Computed values

We ran GGA-PBEsol on hexagonal TaPbSe2 in No. 187 (uniaxial strain ε = -3% along [11-20]) and found that its lowest optical phonon at the zone centre (negative if imaginary) is 20.21 cm⁻¹.
We ran SevenNet-l3i5 (machine-learned potential) on monoclinic Hf4ZrS10 in No. 12 and found that its bulk modulus is 103 GPa.
We ran HSE on orthorhombic BaSrMn2O5 in No. 26 (moments aligned ferromagnetically) and found that its largest spin moment on one atom is 3.746 μB.
We ran PBE+D3(BJ) on monoclinic W3MoS2Te6 in No. 6 and found that its lattice constant a is 6.249 Å, its lattice constant b is 3.363 Å, its lattice constant c is 13.15 Å, its density is 8.878 g/cm³, its mean distance to the nearest neighbour is 2.587 Å and its β of the conventional cell is 92.22 °.